Computed values

Calculations on Mo on Al's site in Al8Mo3 (space group C2/m) (the 4i Al site whose nearest neighbor is Al at 2.65 Å, cell with β = 101°) with PBEsol + dilute-defect thermodynamics (remark: not checked against measurements) yield a low-temperature effective formation energy at exact stoichiometry of 2.66 eV.
With B3LYP-D4/C-PCM, we obtain for the aqueous cleavage of the Si-N bond of Si(CH3)2(NH2)-NHSiH3 (a cluster model of SiCN) by OH⁻ (3 further explicit waters, etchant at 1 mol/L, associative path) (remark: this method missed its lab check; ωB97M-V's Si-N barriers are far below those from measured etch rates) a ΔG at 25 °C from the lower to the upper of the two points defining the ωB97M-V barrier of 100.4 kJ mol⁻¹.
With DFT (r2SCAN), we obtain for polar Pca2₁ ZrO2 containing Sr on 3.12% of cation sites together with compensating O-site vacancies on 1.56% of O sites ((111) film, +3% biaxial strain, Zr31SrO63 SQS cell, single domain, axis 1 = long axis, axis 3 ∥ P (fluorite reference)) (remark: not checked against measurements; the polar phase is strongly distorted) an effective piezoelectric coefficient d33,f of a clamped film along the film normal of 11.37 pm/V.
Calculations on a Si atom (bonded to 3 Si at 2.35 to 2.36 Å and 1 Ge at 2.38 Å; 8.7 Å into the Si0.75Ge0.25 from the interface) in a stack of nitrided SiO2 on Si0.75Ge0.25(110) strained to Si with r2SCAN ΔSCF on HSE06 geometries (remark: atoms' shifts narrowly missed their lab check; one small model of the interface; the frozen core made Si's shifts 12% too large in test molecules) yield a Si 2p CLS vs. mean BE inside Si0.75Ge0.25 of 0.03 eV.